Computed values

r2SCAN+U gives CrWO₄ (I4₁md) a crystal density of 7.76 g/cm^3 and an energy above the lowest-energy combination of other phases of 10 meV per atom.
PBE gives Ni₂Mn₃O₈ (P-1) a formation energy from the elements of -1.40 eV per atom.
r2SCAN gives K₂GeTeO₆ (R3) a K_0 of 82 GPa.
r2SCAN gives AgCu(NO2)2 (C2/m) a crystal density of 4.39 g/cm^3, an energy above the lowest-energy combination of other phases of 194 meV per atom and an atomization energy per atom of 3.65 eV per atom.
r2SCAN+U gives CsFe2O4 (I-4) a cell volume per atom of 19.2 A^3/atom.
r2SCAN+rVV10 gives TiNbSe₄ (R3m) (remark: the magnetic order is undecided) a largest site-resolved magnetic moment of 0.53 μ_B, a saturation magnetization of 0.07 T, a spin polarization ratio at the Fermi energy (absolute value) of 56 % and an energetic preference for ferromagnetism over the lowest-lying alternative ordering of 0.6 meV per magnetic atom.
HSEsol gives AgMg₂InTe₄ (I-4) a formation energy from the elements of -0.69 eV per atom.
HSEsol gives CsBaPS4 (Pnma) a calculated smallest direct band-gap energy E_g,dir of 3.42 eV, a crystal density of 3.63 g/cm^3 and an energy above the lowest-energy combination of other phases of -39 meV per atom.
r2SCAN predicts that InMo3Se3 (P63/m) has a crystal density of 6.66 g/cm^3, an energy above the lowest-energy combination of other phases of -4 meV per atom and an atomization energy per atom of 4.36 eV per atom.
PBE gives CrP₄ (C2/c) a magnetic moment of 0.00 μB/atom.
PBE gives ZrWB₂ (Amm2) a magnetic moment of 0.00 μB/atom.
r2SCAN predicts that NaCo₃CrS₅ (R3m) has a cell volume per atom of 17.9 A^3/atom.
r2SCAN predicts that ZrCoAl (Cmcm) (remark: the magnetic order is undecided) has a magnetic moment of 0.00 μB/atom.
HSEsol gives Zr₃Te₂S₂Cl₄ (P2) a cell volume per atom of 28.5 A^3/atom.
r2SCAN predicts that Ac₂Ti₃Si₂O₁₃ (Pm) has a crystal density of 5.79 g/cm^3 and an atomization energy per atom of 6.73 eV per atom.
r2SCAN predicts that CoCrTe (F-43m) has a cell volume per atom of 17.3 A^3/atom.
HSE06 predicts that RaMgCl₄ (I4₁/a) has a calculated smallest direct band-gap energy E_g,dir of 6.51 eV.
HSE06 gives BaMgHgAs₂ (I-4m2) a calculated smallest direct band-gap energy E_g,dir of 0.51 eV.
r2SCAN+rVV10 gives Nd₂HgO₄ (C2/m) a cell volume per atom of 16.5 A^3/atom.
r2SCAN+rVV10 gives YSc₂S₄ (Cmcm) a cell volume per atom of 20.1 A^3/atom.
r2SCAN+rVV10 predicts that CsRbTl₂I₆ (Fm-3m) has a magnetic moment of 0.00 μB/atom.
r2SCAN+rVV10 predicts that BeHCl (C222₁) has a crystal density of 1.88 g/cm^3, an energy above the lowest-energy combination of other phases of 30 meV per atom and an atomization energy per atom of 3.38 eV per atom.
r2SCAN gives Tl₂HfCl₆ (Fm-3m) a modulus of rigidity of 9 GPa and a Young's modulus (Y) of 22 GPa.
r2SCAN+rVV10 predicts that Cs₂CoO₃ (C2/m) has a crystal density of 4.87 g/cm^3, an energy above the lowest-energy combination of other phases of 35 meV per atom and an atomization energy per atom of 4.00 eV per atom.